When the Sc-Pt-Zn compound Sc5Pt4Zn in P4/mmm is calculated with MACE-MPA-0 (machine-learned potential), the lowest optical phonon at the zone centre (negative if imaginary) is 43.44 cm⁻¹.
We ran GGA-PBEsol on LiInC in P63/mmc and found that its lowest optical phonon at the zone centre (negative if imaginary) is -215.8 cm⁻¹.
When C2N2O6S2 in C2/c (P = 6 GPa) is calculated with r²SCAN+D3(BJ), the lowest optical phonon at the zone centre (negative if imaginary) is 83.16 cm⁻¹.
We ran PET-MAD-S 1.6 (machine-learned potential) on potassium calcium titanium selenide (K2CaTiSe4) in P2/m and found that its lowest optical phonon at the zone centre (negative if imaginary) is -121.5 cm⁻¹.
We ran PET-OMAD-S (machine-learned potential) on tantalum niobium arsenide (TaNbAs2) in Cm and found that its lowest optical phonon at the zone centre (negative if imaginary) is 71.64 cm⁻¹.
When the Ru-Co-Ag compound RuCo4Ag3 in Pmmm is calculated with MACE-MPA-0 (machine-learned potential), the lowest optical phonon at the zone centre (negative if imaginary) is 60.81 cm⁻¹.
We ran GGA-PBEsol on anatase TiO2 in I41/amd (-3% biaxial strain in the (001) plane) and found that its lowest optical phonon at the zone centre (negative if imaginary) is 132.9 cm⁻¹, its mean electronic relative permittivity is 6.566, its long-wavelength refractive index (mean over directions) is 2.562 and its birefringence (extraordinary less ordinary index) is -0.133. Measurements on unstrained TiO2 (anatase, I41/amd) find an electronic permittivity of 6.25 (at 600 nm), a refractive index of 2.5 and a size of the birefringence of 0.073 (at 589 nm).
We ran SevenNet-l3i5 (machine-learned potential) on strontium aluminum arsenide (SrAl2As2) in R-3m and found that its lowest optical phonon at the zone centre (negative if imaginary) is 68.46 cm⁻¹.
When CaSiF6 in R-3 is calculated with GGA-PBEsol, the lowest optical phonon at the zone centre (negative if imaginary) is 75.78 cm⁻¹, the onset of strong absorption (10 per μm) is 8.826 eV, the reflectance at 589 nm is 2.760 %, the refractive index at 589 nm is 1.398, the extinction coefficient at 589 nm is 0.000 and the refractive index at 193 nm is 1.485.
We ran PET-OMat-S (machine-learned potential) on Cd2Pb3S4Se in R3m and found that its lowest optical phonon at the zone centre (negative if imaginary) is -35.44 cm⁻¹.
We ran GGA-PBEsol on the Hf-Mn compound Hf2Mn in C2/m and found that its lowest optical phonon at the zone centre (negative if imaginary) is 74.00 cm⁻¹.
When calcium tin telluride (Ca2SnTe3) in P-3m1 is calculated with MACE-MPA-0 (machine-learned potential), the lowest optical phonon at the zone centre (negative if imaginary) is 43.31 cm⁻¹.
We ran PET-OMat-S (machine-learned potential) on AlGaIr2Mn2Ti2 in P-4m2 and found that its lowest optical phonon at the zone centre (negative if imaginary) is 107.3 cm⁻¹.
When lead tin mercury selenide (PbSnHg2Se4) in R3m is calculated with PET-OMat-S (machine-learned potential), the lowest optical phonon at the zone centre (negative if imaginary) is -49.45 cm⁻¹.
When potassium indium iodide (KInI3) in R-3 is calculated with GGA-PBEsol, the lowest optical phonon at the zone centre (negative if imaginary) is 26.02 cm⁻¹.
We ran PET-OMat-S (machine-learned potential) on In5Ga2As2Sb5 in R3m and found that its lowest optical phonon at the zone centre (negative if imaginary) is 20.53 cm⁻¹.
When B2S3 in P3121 is calculated with LDA, the lowest optical phonon at the zone centre (negative if imaginary) is 63.55 cm⁻¹.
When Ni2Cu7 in Immm is calculated with MACE-MPA-0 (machine-learned potential), the lowest optical phonon at the zone centre (negative if imaginary) is 53.60 cm⁻¹.
When the V-Mo compound V7Mo in P4/mmm is calculated with SevenNet-0 (machine-learned potential), the lowest optical phonon at the zone centre (negative if imaginary) is 26.16 cm⁻¹.
When Bi2O4Sr3Te2 in R-3m is calculated with HSE06+D3(BJ), the lowest optical phonon at the zone centre (negative if imaginary) is 20.29 cm⁻¹.
We ran r²SCAN on gold aluminum sulfide (AuAlS2) in I-42d and found that its lowest optical phonon at the zone centre (negative if imaginary) is -48.42 cm⁻¹.
When Ca2CdO6Se in Fm-3m is calculated with GGA-PBEsol, the lowest optical phonon at the zone centre (negative if imaginary) is -240.0 cm⁻¹ and the birefringence (extraordinary less ordinary index) is 0.000.
When the Co-Ni-Al compound Co3NiAl2 in Cm is calculated with MACE-MPA-0 (machine-learned potential), the lowest optical phonon at the zone centre (negative if imaginary) is 99.59 cm⁻¹.
When CTe2 in Pbcn (P = 1 GPa) is calculated with r²SCAN+D3(BJ), the lowest optical phonon at the zone centre (negative if imaginary) is 11.10 cm⁻¹.
We ran GGA-PBEsol on C15 Au2Pb and found that its lowest optical phonon at the zone centre (negative if imaginary) is -27.23 cm⁻¹.
We ran PET-MAD-S 1.6 (machine-learned potential) on Sc2AuGa3 in P3m1 and found that its lowest optical phonon at the zone centre (negative if imaginary) is 96.24 cm⁻¹.
We ran MACE-MPA-0 (machine-learned potential) on CaCoNiSi2 in P42/mmc and found that its lowest optical phonon at the zone centre (negative if imaginary) is 97.42 cm⁻¹.
When the Ru-Co-Pt-Ni compound Ru4Co2PtNi in Amm2 is calculated with PET-OMat-S (machine-learned potential), the lowest optical phonon at the zone centre (negative if imaginary) is 91.45 cm⁻¹.
When RbCdSbCl6 in P312 is calculated with MACE-MPA-0 (machine-learned potential), the lowest optical phonon at the zone centre (negative if imaginary) is 22.32 cm⁻¹.
When the W-Ru-Co-Al compound WRuCoAl in Pmmm is calculated with HSEsol, the lowest optical phonon at the zone centre (negative if imaginary) is 141.7 cm⁻¹.
We ran r²SCAN on SrRu2Ga5 in Immm and found that its lowest optical phonon at the zone centre (negative if imaginary) is -35.48 cm⁻¹.
We ran r²SCAN+D3(BJ) on COS in R3m (P = 0.5 GPa) and found that its lowest optical phonon at the zone centre (negative if imaginary) is 117.2 cm⁻¹.